DFT results

| compound | case | theory | remark | result |
|---|---|---|---|---|
| low-density amorphous InGaZnO4 (5.24 g/cm³) | In atom (bonded to 6 O; 3.64 Å from the defect) at an O vacancy with one H 3.1 Å away (charge -1; as H on metal; the missing O was bonded to 1 In, 2 Ga and 1 Zn; the metals nearest to the vacant site are Zn at 1.6 Å, In at 2.0 Å, Ga at 2.3 Å, In at 3.2 Å and Ga at 3.4 Å) | LAK on r2SCAN geometries | such values missed their lab check, which had only other elements; a learned potential made the glass; it may ionize in a larger cell; metals trap two of the electrons, and in HSE06 such forms are almost never as stable as charge +1 | ¹¹⁵In C_Q 266 MHz |
| a-In–Ga–Zn–O with cation ratio In:Ga:Zn = 5:1:6 | In atom (bonded to 6 O; 3.19 Å from the defect) at an O vacancy holding one H (charge -1; as H on metal; the missing O was bonded to 2 In and 1 Ga; nearest metals Ga at 1.6 Å, In at 1.7 Å, In at 2.4 Å, Zn at 3.3 Å and Zn at 3.7 Å) | DFT-r2SCAN | such values missed their lab check, which had only other elements; a learned potential made the glass; it may ionize in a larger cell; metals trap two of the electrons, and in HSE06 such forms are almost never as stable as charge +1 | ¹¹⁵In C_Q -199 MHz; quadrupolar asymmetry parameter ηQ 0.86 |
| amorphous In-Ga-O with In:Ga = 1:5 | In atom (bonded to 5 O at 2.07 to 2.16 Å), quenched structure 6, no defects | HSE06 on r2SCAN geometries | such values missed their lab check, which had only other elements; a learned potential made the glass | ¹¹⁵In C_Q 345 MHz |
| amorphous In-Ga-Zn oxide (In:Ga:Zn = 3:2:1) | In atom (bonded to 5 O; 3.02 Å from the defect) at interstitial H (charge +1; as a hydroxyl; nearest metals Ga at 2.2 Å, Ga at 2.4 Å, Zn at 2.5 Å, In at 3.0 Å and In at 3.0 Å) | DFT-r2SCAN | such values missed their lab check, which had only other elements; a learned potential made the glass | ¹¹⁵In C_Q 239 MHz; quadrupolar asymmetry parameter ηQ 0.16 |